Computed values

wurtzite BeO [P63mc] | Boltzmann equation in r2SCAN | relative coherence contribution to the lattice thermal conductivity at 300 K (BTE, r2SCAN) 0.03 % | ratio of κL in the most conductive direction to that in the least conductive at 300 K (Boltzmann transport, r²SCAN) 1.01 | r2SCAN BTE phonon thermal conductivity κph in the direction of poorest heat conduction at 300 K 377.05 W/(m·K) | average phonon linewidth-to-frequency ratio at 300 K from the Boltzmann transport equation with r2SCAN 0.18 % | directionally averaged lattice contribution to the thermal conductivity at 300 K (DFT, r2SCAN) 379.65 W/(m·K); vs measured: thermal conductivity 209 W/(m K) (311 K)
orthorhombic Lu3TaO7 [C222_1, no. 20] | Boltzmann equation in r2SCAN | relative coherence contribution to the lattice thermal conductivity at 300 K (BTE, r2SCAN) 29.54 % | ratio of κL in the most conductive direction to that in the least conductive at 300 K (Boltzmann transport, r²SCAN) 1.46 | minimum over directions of the r2SCAN lattice thermal conductivity (LTC) at 300 K 1.81 W/(m·K) | average phonon linewidth-to-frequency ratio at 300 K from the Boltzmann transport equation with r2SCAN 4.33 % | average lattice thermal conductivity at 300 K from the Boltzmann transport equation with r2SCAN 2.15 W/(m·K)
monoclinic Y2OS2 [P2_1/c, no. 14] | Boltzmann equation in r2SCAN | relative coherence contribution to the lattice thermal conductivity at 300 K (BTE, r2SCAN) 7.90 % | ratio of κL in the most conductive direction to that in the least conductive at 300 K (Boltzmann transport, r²SCAN) 1.36 | r2SCAN BTE phonon thermal conductivity κph in the direction of poorest heat conduction at 300 K 3.35 W/(m·K) | r2SCAN average phonon linewidth-to-frequency ratio at 300 K 1.4 % | average lattice thermal conductivity at 300 K from the Boltzmann transport equation with r2SCAN 3.94 W/(m·K)
Hg2BeTe3 [Cc] | Boltzmann equation in r2SCAN+rVV10 | relative coherence contribution to the lattice thermal conductivity at 300 K (BTE, r2SCAN) 14.04 % | ratio of κL in the most conductive direction to that in the least conductive at 300 K (Boltzmann transport, r²SCAN) 1.32 | r2SCAN BTE phonon thermal conductivity κph in the direction of poorest heat conduction at 300 K 0.63 W/(m·K) | average phonon linewidth-to-frequency ratio at 300 K from the Boltzmann transport equation with r2SCAN 4.91 % | average lattice thermal conductivity at 300 K from the Boltzmann transport equation with r2SCAN 0.70 W/(m·K)
tetragonal Ga4SnSb2Se [I-42m, no. 121] | Boltzmann equation in r2SCAN+rVV10 | relative coherence contribution to the lattice thermal conductivity at 300 K (BTE, r2SCAN) 1.00 % | ratio of κL in the most conductive direction to that in the least conductive at 300 K (Boltzmann transport, r²SCAN) 1.21 | r2SCAN BTE phonon thermal conductivity κph in the direction of poorest heat conduction at 300 K 9.67 W/(m·K) | average phonon linewidth-to-frequency ratio at 300 K from the Boltzmann transport equation with r2SCAN 0.80 % | average lattice thermal conductivity at 300 K from the Boltzmann transport equation with r2SCAN 11.00 W/(m·K)
spinel cadmium indate [Fd-3m, no. 227] | Boltzmann equation in r2SCAN | relative coherence contribution to the lattice thermal conductivity at 300 K (BTE, r2SCAN) 3.23 % | ratio of κL in the most conductive direction to that in the least conductive at 300 K (Boltzmann transport, r²SCAN) 1.00 | r2SCAN BTE phonon thermal conductivity κph in the direction of poorest heat conduction at 300 K 16.54 W/(m·K) | average phonon linewidth-to-frequency ratio at 300 K from the Boltzmann transport equation with r2SCAN 1.43 % | average lattice thermal conductivity at 300 K from the Boltzmann transport equation with r2SCAN 16.54 W/(m·K) | direction-averaged κL (r2SCAN, 300 K, 20 nm grains) 3.76 W/(m·K)
Ba3(AsO4)2 [R-3m] | Boltzmann equation in r2SCAN | relative coherence contribution to the lattice thermal conductivity at 300 K (BTE, r2SCAN) 19.00 % | ratio of κL in the most conductive direction to that in the least conductive at 300 K (Boltzmann transport, r²SCAN) 1.23 | r2SCAN BTE phonon thermal conductivity κph in the direction of poorest heat conduction at 300 K 1.34 W/(m·K) | average phonon linewidth-to-frequency ratio at 300 K from the Boltzmann transport equation with r2SCAN 4.20 % | average lattice thermal conductivity at 300 K from the Boltzmann transport equation with r2SCAN 1.44 W/(m·K)
rhombohedral HgGaSbTe [R3m, no. 160] | Boltzmann equation in r2SCAN+rVV10 | relative coherence contribution to the lattice thermal conductivity at 300 K (BTE, r2SCAN) 4.17 % | average phonon linewidth-to-frequency ratio at 300 K from the Boltzmann transport equation with r2SCAN 4.49 %
tetradymite-type Bi2TeSe2 | Boltzmann equation in r2SCAN+rVV10 | relative coherence contribution to the lattice thermal conductivity at 300 K (BTE, r2SCAN) 7.05 % | ratio of κL in the most conductive direction to that in the least conductive at 300 K (Boltzmann transport, r²SCAN) 2.76 | lowest directional κL at 300 K (r2SCAN+vdW) 0.79 W/(m·K) | mode-averaged phonon linewidth normalized by frequency at 300 K in r2SCAN with van der Waals corrections 3.4 % | average lattice thermal conductivity at 300 K from the Boltzmann transport equation with r2SCAN 1.71 W/(m·K); vs measured: thermal conductivity 1.45 W/(m K) (n-type)
Ruddlesden–Popper gadolinium titanium oxysulfide | Boltzmann equation in r2SCAN | relative coherence contribution to the lattice thermal conductivity at 300 K (BTE, r2SCAN) 7.69 % | average phonon linewidth-to-frequency ratio at 300 K from the Boltzmann transport equation with r2SCAN 2.97 %
B-type scandia | Boltzmann equation in r2SCAN | relative coherence contribution to the lattice thermal conductivity at 300 K (BTE, r2SCAN) 13.76 % | ratio of κL in the most conductive direction to that in the least conductive at 300 K (Boltzmann transport, r²SCAN) 1.53 | r2SCAN BTE phonon thermal conductivity κph in the direction of poorest heat conduction at 300 K 5.10 W/(m·K) | average phonon linewidth-to-frequency ratio at 300 K from the Boltzmann transport equation with r2SCAN 3.03 % | directionally averaged lattice contribution to the thermal conductivity at 300 K (DFT, r2SCAN) 6.05 W/(m·K); vs measured: Sc2O3 (cubic, Ia-3): thermal conductivity 18 W/(m K)
Sr2In2SeS4 [P-3m1] | Boltzmann equation in r2SCAN+rVV10 | relative coherence contribution to the lattice thermal conductivity at 300 K (BTE, r2SCAN) 2.36 % | ratio of κL in the most conductive direction to that in the least conductive at 300 K (Boltzmann transport, r²SCAN) 3.77 | r2SCAN BTE phonon thermal conductivity κph in the direction of poorest heat conduction at 300 K 1.68 W/(m·K) | average phonon linewidth-to-frequency ratio at 300 K from the Boltzmann transport equation with r2SCAN 1.64 % | mean phonon thermal conductivity κph at 300 K calculated using r2SCAN with van der Waals corrections 4.77 W/(m·K)